Q: What does LAK on r²SCAN geometries give for a Ga atom (neighbours O at 1.82, 1.83 and 1.90 Å; H at 1.57 Å; nearest metal In at 3.19 Å; 1.57 Å from the defect) at an O vacancy holding one H (charge -1; as H on metal; the missing O was bonded to 1 In and 2 Ga; nearest metals Ga at 1.8 Å, In at 2.4 Å, Ga at 2.8 Å, In at 3.4 Å and Ga at 3.5 Å) in a-In–Ga–Zn–O with cation ratio In:Ga:Zn = 3:2:1 (remark: such values missed their lab check; a learned potential made the glass; it may ionize in a larger cell; metals trap two of the electrons, and in HSE06 such forms are almost never as stable as charge +1)?
A: The nuclear quadrupole coupling constant C_Q of ⁷¹Ga is 17.0 MHz and the η (EFG) is 0.61.

Task: estimate the rev-vdW-DF2 result for the band of the antisymmetric C-H stretch of CH3 bonded to Al and Ru (one mode per cell) at the reacting site after the step AlMe3 → AlMe2* + Me* on bare Ru(0001) (1.0 nm² cell) (remark: the product may have lower forms).
Answer: average bond length for the stretching mode 1.108 Å

Q: What does PBEsol on HSE06 geometries give for the complex formed by a magnesium dopant on a hafnium site and a silicon dopant on a hafnium site in o-hafnia (Pca21) (charge -3, spin 1/2, about C1 symmetry, nucleus: Mg with 6 O at 2.11 to 2.27 Å, part of the defect, 3.19 Å from the atom with the most spin) (remark: the electron may be partly the host's own; the isotropic part lacks core polarization)?
A: The ²⁵Mg Fermi contact term a_iso is -1.82 MHz and the b(²⁵Mg) = (A∥ − a)/2 is -0.16 MHz.

Task: estimate the r²SCAN on HSE06 geometries result for the complex formed by an arsenic dopant on a nitrogen site and a beryllium dopant on a gallium site in wurtzite gallium nitride (P63mc) (charge 0, spin 1/2, about Cs symmetry, nucleus: N with 1 Be at 1.73 Å and 3 Ga at 1.94 to 1.98 Å, 3.02 Å from the atom with the most spin) (remark: in a test radical the isotropic part was over 25% off the all-electron value).
Answer: isotropic hyperfine parameter A_iso of ¹⁴N 12.7 MHz and ¹⁴N dipolar HFCC A_dip (A∥ = A_iso + 2A_dip) 3.89 MHz

Q: What does r²SCAN give for the complex formed by a lanthanum dopant on an aluminum site and interstitial oxygen in α-aluminum oxide (q = 0)?
A: The q_Bader(O) for one atom 1.2 Å from the defect center is -0.79 e, the q_Bader(O) for one atom 1.7 Å from the defect center is -0.90 e, the q_Bader(O) for one atom 1.9 Å from the defect center is -1.58 e, the q_Bader(O) for one atom 2.2 Å from the defect center is -1.62 e, the q_Bader(O) for one atom 2.5 Å from the defect center is -1.58 e and the q_Bader(O) for one atom 2.6 Å from the defect center is -1.66 e.

Q: What does r²SCAN molecular dynamics give for one impact of a neutral 25 eV Ne atom on chlorine-terminated Si0.5Ge0.5 (100) in the 2×1 reconstruction with singly capped dimer atoms (normal incidence, aim point 0.1 Å from the highest-lying Si, line–atom distances 0.64 Å (Cl, 1.9 Å above top) and 0.10 Å (Si, at top), 0 K slab, depth = distance below the highest host atom, negative when above) (remark: one trajectory, not a mean)?
A: The slab kinetic energy at 163.3 fs is 6.21 eV and the slab kinetic energy at 499.3 fs is 5.42 eV.

Q: What does r²SCAN+rVV10 give for the band of the antisymmetric C-H stretch of CH2 bonded to C and Mo (one mode per cell) at the reacting site after the step O-MoCl4* + BEt3 → O-MoEtCl3* + BEt2Cl (earlier: MoCl5 binds at O-H and loses Cl as HCl) on α-cristobalite SiO2(101) surface with 4.9 single silanol groups per nm² (1.6 nm² supercell) (remark: not checked against measurements; the product may have lower forms)?
A: The IIR per cell (E ⊥ surface) is 0.0 km/mol.

Q: What does rev-vdW-DF2 give for a lone Ge adatom on the H-terminated 4H-SiC(0001) surface, one H per top-layer Si (remark: not checked against measurements; the adatom is metastable, as it's lower once it enters or rearranges the surface; it has partly or wholly broken a bond of the surface)?
A: The Eb of the adatom relative to the free atom (negative = bound) is -1.604 eV.

Task: estimate the TASK result for an O vacancy with added Cl near the interface of orthorhombic HfO2(100) on amorphous SiO2 (0.3 Å from interface 1, on the orthorhombic HfO2 side) (remark: one site in one model; a metastable level in HSE06; includes a wider rearrangement of the stack; the same calculation in HSE06 missed its lab check).
Answer: E(+2/+1) − Ev, orthorhombic HfO2 0.10 eV, E(+1/0) − Ev, orthorhombic HfO2 4.89 eV and E(0/-1) − Ev, orthorhombic HfO2 2.96 eV

Task: estimate the RPBE result for a Ge dangling bond (backed by two Si and one Ge) near the interface of SiO2 on relaxed Si0.5Ge0.5(001) (0.9 Å into the Si0.5Ge0.5 from interface 1, total charge 0, reaction: Ge-H + H′2 → Ge-H′ + HH′) (remark: one path at one site in one model; the same calculation in HSE06 missed its lab check).
Answer: reaction energy 0.00 eV

Q: What does DD-PBE0 on HSE06 geometries give for the complex formed by a boron dopant on an aluminum site and a silicon dopant on an aluminum site in wurtzite aluminum nitride (P63mc) (q = 0, S = 1/2, approximately C1 symmetry)?
A: The total spin population on the Al atoms is 0.27 electrons, the total spin population on the B atoms is 0.47 electrons, the total spin population on the N atoms is 0.25 electrons and the total spin population on the Si atoms is 0.00 electrons.

Q: What does RPBE//rev-vdW-DF2 give for N2(ads) → 2 N(ads) on Ir(211) covered with 9.1 NH nm⁻² (1.09 nm² surface supercell) (remark: not checked against measurements; the layer rearranges into a higher form than its reference, and a lower one may exist)?
A: The reaction energy for separately adsorbed reactants and products is 1.88 eV.